Simulation summary

## AgGa3Al (P63mc, no. 186), neutral V_Ga (next to 3 Al and 9 Ga), calculated in a cell of 40 atoms
r²SCAN+D4 results
density of states within about 0.4 eV of the Fermi level: 0.325 states/eV per atom

## fluorite-type AuAl2, Hf_Au, with 25% hafnium
TM results
remark: doubtful: the k-mesh, or the interpolation on it, may be too coarse
density of states within about 0.4 eV of the Fermi level: 0.401 states/eV per atom

## TiIrGa5 (P4/mmm, no. 123), Li_Ga (11-fold site), 1 out of 20
r²SCAN results
remark: doubtful: the cells may differ in a second way, such as a distortion that only some of them made, so their differences needn't come from the stated change
density of states within about 0.4 eV of the Fermi level: 0.339 states/eV per atom

## NiAuTe4 (P2/m), neutral H interstitial, 24-atom cell
r²SCAN results
density of states within about 0.4 eV of the Fermi level: 0.462 states/eV per atom

## Ta2Nb3Ni (R-3m, no. 166)
r²SCAN results
density of states within about 0.4 eV of the Fermi level: 0.976 states/eV per atom

## Hf3GaN (Cmcm, no. 63), neutral H_i, calculated in a cell of 30 atoms
GGA-PBEsol results
density of states within about 0.4 eV of the Fermi level: 0.477 states/eV per atom

## 1T-TiTe2 (P-3m1, no. 164)
HSEsol results
density of states within about 0.4 eV of the Fermi level: 0.308 states/eV per atom

## HfNbCr4 (F-43m, no. 216), Mn_Cr, 1 out of 16
HSE06 results
density of states within about 0.4 eV of the Fermi level: 0.438 states/eV per atom

## ordered W2.5Mo2.5Ge3 (P1, no. 1)
SOGGA results
density of states within about 0.4 eV of the Fermi level: 0.647 states/eV per atom

## Ba3SrAs (R-3m, no. 166)
MS0 results
density of states within about 0.4 eV of the Fermi level: 0.922 states/eV per atom

## ordered Hf0.5Ti4.5Ge3 (P312, no. 149), C_Ge, 1 out of 12
GGA-PBEsol results
density of states within about 0.4 eV of the Fermi level: 0.733 states/eV per atom

## ScZrN2 (P4/mmm, no. 123), W_Sc, with 25% tungsten
optB86b-vdW results
density of states within about 0.4 eV of the Fermi level: 0.307 states/eV per atom

## Co5Pd (P-3m1, no. 164), Pt_Pd, with 25% platinum
r²SCAN results
density of states within about 0.4 eV of the Fermi level: 0.819 states/eV per atom
spin polarisation near the Fermi level: -66.34 %
net spin moment of the cell: 36.73 μB
largest spin moment on one atom: 1.955 μB

## Ag5Al7 (P2/m, no. 10)
HSE06 results
density of states within about 0.4 eV of the Fermi level: 0.297 states/eV per atom

## CuAl2-type FeSn2, Ir_Fe, 1 out of 8
GGA-PBEsol results
remark: not the ground state
density of states within about 0.4 eV of the Fermi level: 0.629 states/eV per atom
spin polarisation near the Fermi level: -32.60 %
net spin moment of the cell: 9.594 μB
largest spin moment on one atom: 1.724 μB

## B2 VRu, Ge_V, with 6.25% germanium
r²SCAN results
remark: doubtful: the cells may be in different spin or electronic states, so their differences needn't come from the stated change
density of states within about 0.4 eV of the Fermi level: 0.915 states/eV per atom